compound & space group & case & functional & E_form [eV per atom] & lab value \\
\hline
Bi3InO5Te & #7 & - & r²SCAN+rVV10 & -1.28 & - \\
Mn(OH)3 & P1 & - & r²SCAN+U+rVV10 & -1.40 & Mn(OH)3 (amorphous): formation enthalpy = -212 kcal/mol (298 K) \\
NaMn4O8 & C2/m & - & r²SCAN+U+rVV10 & -1.89 & - \\
LiCuGe & #62 & non-spin-polarized & r2SCAN meta-GGA & -0.20 & - \\
Ag2CdO2 & #92 & - & HSE06 hybrid DFT & -0.43 & - \\
Ba2CdPb & #225 & - & r2SCAN meta-GGA & -0.61 & - \\
VO & #59 & - & r²SCAN+U+rVV10 & -2.15 & VO (NaCl type, Fm-3m): formation enthalpy = -431 kJ/mol \\
AuCu3-type UIn3 & - & non-spin-polarized & r2SCAN meta-GGA & -0.01 & UIn3 (AuCu3 type, Pm-3m): formation enthalpy = -63.7 kJ/mol (298 K, dynamic differential calorimetry) \\
Rb6O(O2)2 & R-3 & - & r²SCAN+rVV10 & -1.09 & - \\
Ba3ClF5 & #38 & - & DFT (PBE) & -3.61 & - \\
Re3S4Br & #2 & - & r²SCAN+rVV10 & -0.63 & - \\
NiO(OH) & #8 & - & r²SCAN+rVV10 & -1.08 & NiO(OH) (phase not stated): formation enthalpy = -391.2 kJ/mol (298 K) \\
Cs4CuO4 & #12 & - & r²SCAN+rVV10 & -1.17 & - \\
TaFeC & #129 & - & r2SCAN meta-GGA & -0.44 & - \\
NaCrS2 & #227 & - & r2SCAN meta-GGA & -1.24 & - \\
NaGdZnS3 & #63 & - & DFT (PBE) & -1.43 & - \\
NbAl4 & #87 & - & r2SCAN meta-GGA & -0.26 & - \\
CoAl3 & #136 & - & DFT (PBE) & -0.39 & CoAl3 (phase not stated): formation enthalpy = -36.4 kcal/mol (298 K) \\
CsNiO2 & #15 & - & r2SCAN meta-GGA & -1.31 & - \\
NaSr2ReH6 & Fm-3m & - & r2SCAN meta-GGA & -0.48 & - \\
CeRuCu & #129 & - & r2SCAN meta-GGA & -0.25 & - \\
Sr2GaTaO6 & #148 & - & r2SCAN meta-GGA & -3.05 & - \\
Cu3I4 & P-43m & - & r²SCAN+D3 & -0.20 & - \\
Ba4Ir5Cd & #47 & - & r2SCAN meta-GGA & -0.22 & - \\
SrNi5 & #63 & - & r2SCAN meta-GGA & 0.03 & - \\
YBi3Fe4O12 & #6 & - & r²SCAN+U & -1.85 & - \\
Rb2CoI4 & P21/m & - & DFT (PBE) & -0.91 & - \\
Sm4N2S3 & #12 & - & r2SCAN meta-GGA & -2.17 & - \\
CaMn3O6 & #15 & - & r²SCAN+U & -2.23 & - \\
clinopyroxene NaMnGe2O6 & - & - & r2SCAN meta-GGA & -1.94 & - \\
A15 Nb3Bi & - & - & DFT (PBE) & 0.02 & - \\
MnGeO3 & #70 & - & r²SCAN+U & -1.90 & - \\